- h-boron nitride (P6₃/mmc, no. 194), Mg at the B position, at the measured lattice, charge +1, spin 1, about C3v symmetry, nucleus: B with 3 N at 1.44 Å, 3.75 Å from the atom with the most spin, mean of 6 alike: PBEsol on HSE06 geometries isotropic ¹¹B hyperfine coupling a 1.39 MHz, axial ¹¹B hyperfine coupling b (A∥ = a + 2b) 0.51 MHz, quadrupole coupling eQVzz/h of ¹¹B 3.45 MHz, net spin on the atom (in its Voronoi cell) 0.004 electrons
- amorphous indium zinc oxide with an atomic In:Zn ratio of 5:1, In atom (bonded to 5 O; 3.34 Å from the defect) at an O vacancy holding two H (charge +2; as one H on metal and a hydroxyl; the missing O was bonded to 3 In; nearest metals In at 2.0 Å, In at 2.3 Å, In at 2.7 Å, Zn at 2.8 Å and In at 3.5 Å): HSE06 on r²SCAN geometries (remark: such values missed their lab check, which had only other elements; a learned potential made the glass) quadrupole coupling C_Q of ¹¹⁵In 220 MHz
- amorphous indium zinc oxide with an atomic In:Zn ratio of 2:1, O atom (bonded to 2 In and 2 Zn; 3.91 Å from the defect) at interstitial H (charge +1; as a hydroxyl; nearest metals In at 2.6 Å, In at 2.7 Å, In at 3.0 Å, In at 3.1 Å and In at 3.1 Å): r2SCAN (remark: not checked against measurements; a learned potential made the glass; includes a lasting rearrangement of the glass; without the cell's charged background, about 0.2 eV higher per unit of positive charge; with the core hole its sign may differ) initial-state O 1s binding-energy shift (relative to its element's mean in the defect-free film) -0.09 eV, initial-state O 1s binding-energy shift (relative to the same atom without the defect) -0.11 eV
- layered hexagonal (held flat) GaN with Li on 12.5% of the cation sites and Zr on 25% of the cation sites, stress-free, one quasi-random Ga30Zr12Li6N48 cell: HSE06 on r²SCAN+rVV10 geometries (remark: this method missed its lab check) calculated band gap (counting any defect levels) 2.55 eV
- adsorbed AlCl₂I → adsorbed AlCl₂ + adsorbed I on θ-CuAl₂(101) with Al/Cu termination: rev-vdW-DF2 Al-I distance in the transition state (breaking bond) 4.17 Å, magnitude of the transition state's imaginary frequency (rigid slab) 18 cm-1, net Bader charge on the adsorbate in the transition state -0.29 e, zero-point correction to the forward barrier 0.00 eV
- the reaction Ni(CH2CHCH2)(Cp)* → Ni(Cp)* + CH2CHCH2* on Al/Ni-terminated NiAl(110) precovered with 12.8 Al per nm², 0.94 nm² cell: optB88-vdW//rev-vdW-DF2 (remark: the same calculation in rev-vdW-DF2 missed its lab check on clean surfaces' barriers; the surface itself rearranges; the barrier may be far too high, as the path may not begin at the reactant's lowest pose) activation barrier from the adsorbed reactant 1.52 eV
- Zr(CH3O)(MeCp)2 adsorbed on Si-terminated ZrSi2(021) (axes c < a < b): optB88-vdW//rev-vdW-DF2 (remark: the same calculation in rev-vdW-DF2 missed its lab check) formation energy (against Zr(s), CH4(g), H2O(g) and H2(g)) 8.66 eV
- alpha-Al2O3 (R-3c), La on Al's site next to a vacancy of O, net spin 0 μB at charge 0 and 1 μB at charge -1: HSE06 transition level above valence band (0/-1) 6.97 eV, transition level below conduction band (0/-1) 1.14 eV